ordered Sn0.2Si0.8C in I-4m2 / PET-OMAD-S (machine-learned potential) / ΔEf: 0.00 eV atom⁻¹
ScGe2GaSe5 in P3m1 / r2SCAN+rVV10 / lowest optical phonon frequency at Γ (imaginary shown as negative): -28.77 1/cm
Y8Si5C in I-4, (001) biaxial strain, ε = +2.4% / DFT (r2SCAN) / volume per atom: 24.2 Å³ per atom
Rh3Cu in P4/mmm, on the lattice of Ag3Cu / DFT (r2SCAN) / computed E_gap: 0.00 eV
ScPdAg in I4mm, in the ScAuAg lattice / SCAN / density of states within about 0.2 eV of the Fermi energy: 0.553 states/eV per atom / mean Fermi velocity ⟨vF⟩: 4.546 10⁵ m/s
zinc hexafluorostannate in R-3 / DFT (PBEsol) (remark: without LO-TO splitting) / highest optical phonon frequency at Γ: 596 1/cm
ZnAlNO in Pca21 / r2SCAN+D3(BJ) / lowest optical phonon frequency at Γ (imaginary shown as negative): 125.8 1/cm / ε∞ (isotropic average): 4.093 / mean long-wavelength refractive index: 2.023
MoRh2 in Cmcm / MACE-MPA-0 (machine-learned potential) / lowest optical phonon frequency at Γ (imaginary shown as negative): 98.15 1/cm